{"formula": "BaOs2Sb2", "sg": "I4/mmm", "xc": "r2SCAN+rVV10", "net spin moment [μ_B/atom]": 0.00}